Computed values

At the RPBE on rescaled r²SCAN geometries level, C at a vacancy trap on the N sublattice of trigonal Ta2N (P-31m) (energetically preferred site on the N sublattice) (remark: not checked against measurements; the lowest interstitial has a host atom off its site, which may take a high barrier to reach; in the undisturbed crystal it would dissolve less, bind to vacancies more strongly and perhaps move faster) shows a log10 of the vacancy-to-host-atom ratio at which half of the carbon is trapped at 100 °C of -28.2, a log10 of the vacancy-to-host-atom ratio at which half of the carbon is trapped at 400 °C of -15.5 and a log10 of the vacancy-to-host-atom ratio at which half of the carbon is trapped at 800 °C of -9.6.